First-principles data

aqueous [HfCl3(OH)(H2O)2], octahedral, singlet by ωB97M-V/SMD//B3LYP-D4 with no outer waters -> lowest Hf–Cl WBI 0.74, maximum Hf–Cl Wiberg bond index 0.83, WBI of the Hf–O(hydroxide) bond 1.09, lowest Hf–O(H2O) WBI 0.32, highest WBI among the Hf–H2O bonds 0.34